DFT results

rev-vdW-DF2 run on SiH3SiH2SiH2 on the Ni-terminated (100) surface of δ-Ni2Si (axes b < a < c) bearing 5.7 CO species per nm², 1.05 nm² cell (remark: the layer rearranges into a higher form than its reference, and a lower one may exist) finished: smallest bond length between Si of the adsorbate and Ni of the surface = 2.26 Å, largest Si-H bond length inside the adsorbate = 1.50 Å, length of the longest Si-Si bond within the adsorbed species = 2.63 Å
vdW-DF2 run on SiH3(NMe2) adsorbed on bare Ni(100), coverage 1.04 per nm², reacted: split into SiC2H6N (on Ni) and 3 × H (on Ni), 3 Si-H bonds opened finished: shortest Si_ads–Ni_surf bond distance = 2.28 Å